Simulation summary

formula	symmetry	method	magnetic moment [μ_B/atom]
Th₂N₂Te	I4/mmm	DFT-r2SCAN	0.00